| crystal | space group | system | functional | remark | result |
|---|---|---|---|---|---|
| gaseous POF2 | - | name: difluorooxophosphorus | binary-encounter-Bethe (BEB) theory on G0W0 levels//ωB97X-D3(BJ) | not checked against measurements | total ionization cross section at an incident electron energy of 100 eV 6.25 Å²; total ionization cross section at an incident electron energy of 200 eV 5.58 Å²; total ionization cross section at an incident electron energy of 500 eV 3.61 Å²; total ionization cross section at an incident electron energy of 1000 eV 2.28 Å² |
| monoclinic ZrO2 | P21/c | Mg on Zr's site next to a vacancy of O, charge -1, spin 1/2, on the O site with 3 Zr at a mean 2.09 Å, about C1 symmetry, nucleus: Mg with 6 O at 2.04 to 2.36 Å, part of the defect, 4.22 Å from the atom with the most spin | r2SCAN on HSE06 geometries | - | magnesium-25 quadrupole coupling constant eQV_zz/h 7.74 MHz; atomic spin population (Voronoi partitioning) 0.049 electrons |
| Nb_Al substitutional defect in an Ru(0001)/amorphous Al₂O₃/Ru(0001) metal-insulator-metal stack | - | 2.1 Å from the electrode's outer plane at interface 1, at a site bonded to 3 O + 2 Ru, 10.5×10¹³ per cm² | GGA-PBEsol | one site in one model | Bader electron transfer from the defect to the electrode 0.15; Bader charge on Nb 1.81 e |
| diffusion of the interstitial C along the coincidence interface of NiAl(110) with Si-terminated 3C-SiC(111) | - | matched at 10:14 surface cells, rotated by 10.9°, SiC strained by 1.4% and -0.6% | RPBE | the same calculation in r2SCAN missed its lab check; an idealized interface | barrier height for diffusive migration along [001] 1.98 eV; barrier height for diffusive migration along [11̄0] 1.69 eV; lowest-direction migration energy relative to bulk 1.29 eV; migration barrier in the easiest direction minus the bulk's, plus the segregation energy -0.68 eV |